{"compound": "Ba3Ir4In4", "space_group": "I-42m", "system": "neutral vacancy on the Ir sublattice (V_Ir), 33-atom cell, from the pure elements", "method": "PET-OMAD-S (machine-learned potential)", "E_f [eV]": 0.84}
{"compound": "Hf3RhCu2Al3", "space_group": "P31m", "system": "neutral antisite Rh on the Al sublattice (Rh_Al), 54-atom cell, from the pure elements", "method": "r²SCAN", "E_f [eV]": 0.86}
{"compound": "ordered ZrSe0.5Te1.5", "space_group": "Pm", "system": "two-dimensional structure, 1 layer", "method": "r²SCAN", "remark": "doubtful: it includes the strain energy of another functional's geometry", "heat of formation [eV/atom]": -1.17}
{"compound": "MnAg8Cu2", "space_group": "C2/m", "method": "vdW-DF2", "magnetic moment per atom [μ_B/atom]": 0.36}